intermediate of the gas-phase ligand exchange NbCp(CO)4 + AlH3 → NbH(CO)4 + AlH2Cp, on the singlet surface, new bonds made with the old ones still present
functional: ωB97X-D3(BJ)
r_Nb–C (bond cleaved in the reaction): 2.50 angstrom
MBO of the Nb–C bond that breaks in the reaction: 0.92
r_Al–H (bond cleaved in the reaction): 1.63 angstrom
MBO of the Al–H bond that breaks in the reaction: 0.50
niobium–hydrogen distance for the bond that the reaction forms: 1.93 angstrom
bond order (Mayer) of the Nb–H bond formed on going from reactants to products: 0.40